With DFT (PBEsol), we obtain for monoclinic Se1 Sn1 Te4 Zn4 (No. 8) an average distance from the Zn site to its 6 nearest neighbors of 2.974 Å.